{"compound": "Ni2CaP4", "space_group": "Fddd", "system": "(0 1 0) facet, 4.6 Å film", "method": "SevenNet-l3i5 (machine-learned potential)", "E_surf [J/m^2]": 0.7}
{"compound": "CsBr", "space_group": "P63/mmc", "system": "(11-20) surface, 12.4 Å film", "method": "PBEsol+SOC", "valence band maximum below the vacuum level [eV]": 5.0, "lab value": "CsBr (Pm-3m): ionisation energy = 7.29 eV (photoelectric threshold)"}
{"compound": "CuAu4", "space_group": "I4/mmm", "system": "(1 0 1) facet, 5.7 Å film", "method": "SOGGA", "DOS near E_F (about ±0.2 eV) [states/eV per atom]": 0.302}
{"compound": "D019 GaFe3", "space_group": "P6_3/mmc", "system": "Co_Fe, 1 in 18", "method": "HSE06", "remark": "doubtful: it includes the strain energy of another functional's geometry", "energy of substitution [eV]": -0.4}
{"compound": "ZnCdMgS3", "space_group": "P6_3mc", "system": "(10-10) facet, 6.9 Å film", "method": "PBEsol", "E_surf [J/m^2]": 0.7}
{"compound": "GaCuPt4", "space_group": "C2/m", "system": "(1 0 0) facet, 16.5 Å film", "method": "HSE06", "workfunction [eV]": 5.6}
{"compound": "Cu6LuO8", "space_group": "I4/mmm", "system": "Se_O, 1 in 16", "method": "BEEF-vdW", "DOS near E_F (about ±0.4 eV) [states/eV per atom]": 0.461}
{"compound": "Ti2LaBaO6", "space_group": "P4/mmm", "system": "Hf_Ba, 1 in 4", "method": "r2SCAN", "energy of substitution [eV]": 5.1}
{"compound": "Ta3Bi2S6", "space_group": "P63/mcm", "system": "Mo substituting for Bi, 1 in 8", "method": "PBEsol+DMFT", "long-time d-shell moment in the paramagnet (maximum over sites) [μB]": 3.437, "largest instantaneous d-shell magnetic moment [μB]": 3.649}
{"compound": "AlNaSi", "space_group": "P4/nmm", "method": "r²SCAN+D3(BJ)", "DOS near E_F (about ±0.2 eV) [states/eV per atom]": 0.105}
{"compound": "Hf3Ti3CuTe2", "space_group": "P-62m", "method": "PBEsol+DMFT", "calculated VBM–CBM gap [eV]": 0.0}
{"compound": "Ti6O", "space_group": "Cmmm", "system": "(0 1 0) facet, 4.1 Å film", "method": "WC", "DOS near E_F (about ±0.2 eV) [states/eV per atom]": 1.915}
{"compound": "GaTi2C MAX phase", "space_group": "P6_3/mmc", "system": "(10-10) facet, 7.9 Å film", "method": "HSEsol", "calculated VBM–CBM gap [eV]": 0.0}
{"compound": "CoZrHfSi2", "space_group": "C2/m", "method": "BEEF-vdW", "remark": "doubtful: it includes the strain energy of another functional's geometry", "formation energy per atom [eV per atom]": -0.9}
{"compound": "ZrPd3", "space_group": "I4/mmm", "method": "EAM (force field)", "remark": "without LO-TO splitting", "ω_max(Γ) [1/cm]": 213}
{"compound": "ZnIrLa", "space_group": "P31m", "system": "Ga_Zn, 1 in 9", "method": "mBEEF", "DOS near E_F (about ±0.4 eV) [states/eV per atom]": 0.495}
{"compound": "MoV8Ta", "space_group": "C2/m", "method": "PBEsol", "atomic volume [A^3/atom]": 14}
{"compound": "half-Heusler BiPdGd", "system": "(1 1 0) facet, 11.8 Å film", "method": "PBEsol", "DOS near E_F (about ±0.2 eV) [states/eV per atom]": 0.498, "spin polarization near the Fermi level [%]": -65.39, "largest atomic spin magnetic moment [μB]": 6.977}
{"compound": "Ru4GeSi3", "space_group": "P4/mmm", "system": "As_Ge, 1 in 4", "method": "HSE06", "energy of substitution [eV]": 0.8}
{"compound": "InCuAg2S4", "space_group": "I-4", "system": "(1 0 0) facet, 8.4 Å film", "method": "LDA", "remark": "doubtful: it includes the strain energy of another functional's geometry", "E_surf [J/m^2]": 0.6}
{"compound": "InZr2N", "system": "(11-20)-oriented film, about 10 Å thick (on the ordered crystal's own axes), with Ga for the outermost In", "method": "PBEsol", "workfunction [eV]": 3.2}
{"compound": "ZrOTe", "space_group": "P4/nmm", "method": "r²SCAN+D3(BJ)", "atomic volume [A^3/atom]": 20}
{"compound": "Al4Ga3AgCa2", "space_group": "C222", "system": "Ge_Ga (4-fold site), 1 in 9", "method": "LDA", "remark": "doubtful: it includes the strain energy of another functional's geometry", "energy of substitution [eV]": 0.2}
{"compound": "ZnPd2Zr3", "space_group": "P4mm", "system": "Au_Pd (13-fold site), 1 in 8", "method": "LDA", "remark": "doubtful: it includes the strain energy of another functional's geometry", "energy of substitution [eV]": 0.3}